Simulation summary

[r²SCAN on HSE06 geometries] monoclinic HfO2 (P21/c), Sc on Hf's site next to interstitial Cu, charge -1, spin 1/2, about C1 symmetry, nucleus: O with 4 Hf at 2.12 to 2.30 Å, 2.9 Å from the atom with the most spin (remark: this charge is never the stable one): quadrupole coupling eQVzz/h of ¹⁷O = -0.46 MHz, net spin on the atom (in its Voronoi cell) = 0.064 electrons